First-principles data

[RPBE//rev-vdW-DF2] the reaction O2* → 2 O* on Rh(111) precovered with 6.0 O per nm², 1.01 nm² cell (remark: not checked against measurements): reaction energy at infinite separation of the adsorbed species = -1.77 eV